crystal & case & functional & minimum O(molecule)–Ti(surface) distance [Å] & minimum C(molecule)–Ti(surface) distance [Å] & maximum C-O bond elongation upon adsorption [%] & net Bader charge on the adsorbed molecule [e] \\
\hline
clean TiN(100) & hexafluoroacetylacetone (enol) adsorbed, 1.16 nm² cell & r²SCAN+rVV10 & 2.01 & 2.32 & 12 & -1.39 \\